Calculated properties

r²SCAN+rVV10 on rev-vdW-DF2 geometries run on bare Ni(111) surface, ordered monolayer of the carboxylic acid C11H5F17O2 (R-COOH → RCOO* + ½ H2, R = 1H,1H,2H,2H-perfluorodecyl) (remark: not checked against measurements; a small difference, which magnifies errors) finished: differential reaction energy per molecule from 2.40 to 2.75 molecules/nm² (negative = favorable) = -0.7 eV, differential reaction energy per molecule from 2.75 to 3.21 molecules/nm² (negative = favorable) = -3.0 eV
r2SCAN run on In₂O₃ in the amorphous state, O atom (bonded to 3 In; 2.77 Å from the defect) at interstitial H (charge -1; as H on metal; nearest metals In at 1.9 Å, In at 2.1 Å, In at 2.9 Å, In at 3.3 Å and In at 3.4 Å) (remark: not checked against measurements; a learned potential made the glass; usually not the lowest form at this charge; without the cell's charged background, about 0.2 eV higher per unit of positive charge; with the core hole its sign may differ) finished: initial-state chemical shift of the O 1s binding energy from its mean in the defect-free film = -0.23 eV, O 1s binding energy shift without final-state effects, relative to the same atom in the absence of the defect = -0.35 eV
PBE0-D3(BJ)//ωB97X-D3(BJ) run on the reactant complex of the gas-phase ligand exchange GaF3 + SiH(CH3)3 → GaHF2 + SiF(CH3)3, singlet (remark: not checked against measurements) finished: ΔH_298 with respect to the isolated reactants = -70.9 kJ mol⁻¹
HSE06 run on elemental silicon, As on a lattice site neighboring Te on a lattice site (AsSi–TeSi), net spin 1 μB at charge +2 and 0 μB at charge +1 (remark: it has rearranged away from the named sites; the pair isn't bound at some charges) finished: (2+/+) level relative to the valence band maximum = 0.07 eV, (2+/+) level's depth below the conduction band minimum = 1.07 eV
PBEsol with a finer k-mesh on r²SCAN+rVV10 geometries run on wurtzite ZnO(0001) film sandwiched between C-terminated TaC(111) electrodes under short-circuit conditions, 8 cation planes thick, rock-salt TaC strained to fit the film, abrupt single-domain model (remark: the same calculation in r2SCAN+rVV10 missed its lab check; carriers spilled into the film in r2SCAN+rVV10, so barriers and fields reflect a pinned band edge, not the interface; includes any change in the interface's bonding) finished: change in electron Schottky barrier height on polarization reversal (P away from minus toward the electrode) = -1.50 eV
B2GP-PLYP-D3(BJ)//ωB97X-D3(BJ) run on the gas-phase dissociative ionization e⁻ + Zr(vinyl)(NMe2)3 → Zr(vinyl)(NMe2)2 + NMe2⁺ (rearranged) + 2 e⁻ (remark: not checked against measurements) finished: thermochemical threshold at 0 K = 9.64 eV
r²SCAN+rVV10 run on α-quartz SiO2(0001) with 9.7 geminal silanols per nm², after replacing 9.7 OH per nm² by Cl, removal of one surface atom as SiCl4(g), 1.44 nm² cell (remark: not checked against measurements; a rebuilt layer, which a real surface needn't reach; an upper bound) finished: E_rem, lowest value among the sites found, any ligands sourced from the surface = 1.39 eV
HSE06 run on zincblende Si₀.₅Ge₀.₅, substitutional Hg impurity at the Si site (HgSi), an ordered alloy, charge -1, spin 1/2, about Cs symmetry (remark: sensitive to the k-mesh) finished: net unpaired spin on all germanium atoms combined = 0.61 electrons, net unpaired spin on all mercury atoms combined = 0.12 electrons, net unpaired spin on all silicon atoms combined = 0.27 electrons